Computed values

| Formula | Symmetry | Functional | Result |
|---|---|---|---|
| Rb$_4$Y$_3$ScTe$_8$ | R$\bar{3}$m | r2SCAN+rVV10 | principal EFG component V$_{zz}$ at the Y site 0.64 ×10²¹ V/m²; EFG asymmetry parameter η at the Y site 0.27; principal EFG component V$_{zz}$ at the Sc site -0.105 ×10²¹ V/m²; EFG asymmetry parameter η at the Sc site 0.00; Sc quadrupolar coupling magnitude 0.561 MHz; highest-frequency Sc NQR line 0.120 MHz |
| Ba3InP3 | Cmce | r2SCAN+rVV10 | heat of formation -1.1 eV/atom |